DFT results

Task: estimate the PET-MAD-S 1.6 (machine-learned potential) result for ZrMo2N (P4/nmm).
Answer: Hill shear modulus 120.8 GPa, Young's modulus E in the Hill approximation 305.8 GPa, c$_{11}$ 382.0 GPa, c$_{12}$ 147.1 GPa, c$_{13}$ 131.3 GPa and c$_{33}$ 376.4 GPa

Q: What does PET-OMat-S (machine-learned potential) give for LaTiSiGe$_{2}$ (I$\bar{4}$m2)?
A: The Hill shear modulus is 47.12 GPa, the Young's modulus E in the Hill approximation is 118.9 GPa, the c$_{11}$ is 147.2 GPa, the c$_{12}$ is 65.21 GPa, the c$_{13}$ is 57.61 GPa and the c$_{33}$ is 106.4 GPa.

Task: estimate the MACE-MPA-0 (machine-learned potential) result for Fe$_{3}$GaZn$_{2}$ (P6/mmm) (remark: not the ground state).
Answer: Hill shear modulus 50.19 GPa, Young's modulus E in the Hill approximation 131.2 GPa, c$_{11}$ 194.8 GPa, c$_{12}$ 102.4 GPa, c$_{13}$ 55.53 GPa and c$_{33}$ 204.2 GPa

Q: What does HSE12s give for V$_{3}$In (Cmmm) (remark: doubtful: the cell is unstable against strain in DFT)?
A: The Hill shear modulus is 49.97 GPa, the Young's modulus E in the Hill approximation is 135.4 GPa, the Poisson's ratio from the Hill-averaged bulk and shear moduli is 0.355, the polycrystalline longitudinal sound velocity is 5.503 km/s, the polycrystalline shear wave velocity is 2.611 km/s and the θ$_{D}$ from the mean sound velocity is 353.4 K.

Q: What does PET-MAD-S 1.6 (machine-learned potential) give for Rb$_{2}$Pt$_{3}$Te$_{4}$ (Fmmm)?
A: The Hill shear modulus is 8.61 GPa, the Young's modulus E in the Hill approximation is 22.17 GPa, the Poisson's ratio from the Hill-averaged bulk and shear moduli is 0.287, the polycrystalline longitudinal sound velocity is 1.994 km/s, the polycrystalline shear wave velocity is 1.089 km/s and the θ$_{D}$ from the mean sound velocity is 113.7 K.

Q: What does MACE-MPA-0 (machine-learned potential) give for Sr$_{4}$BiMoH$_{4}$ (Cmmm)?
A: The Hill shear modulus is 16.58 GPa, the Young's modulus E in the Hill approximation is 41.15 GPa, the highest phonon frequency at q = 0 for the cell used in the calculation is 928.3 cm⁻¹, the Poisson's ratio from the Hill-averaged bulk and shear moduli is 0.241, the polycrystalline longitudinal sound velocity is 3.208 km/s and the polycrystalline shear wave velocity is 1.874 km/s.

Q: What does DFT (PBEsol) give for GaAl$_{2}$P$_{3}$ (Imm2)?
A: The Hill shear modulus is 48.02 GPa, the Young's modulus E in the Hill approximation is 121.5 GPa, the Poisson's ratio from the Hill-averaged bulk and shear moduli is 0.265, the calculated Vickers hardness (empirical relation) is 7.251 GPa and the polycrystalline longitudinal sound velocity is 7.144 km/s.

Task: estimate the DFT (PBEsol) result for Mg$_{4}$Zn$_{3}$O$_{7}$ (I4/mmm).
Answer: Hill shear modulus 98.11 GPa, Young's modulus E in the Hill approximation 247.3 GPa, c$_{11}$ 315.5 GPa, c$_{12}$ 79.64 GPa and c$_{13}$ 120.7 GPa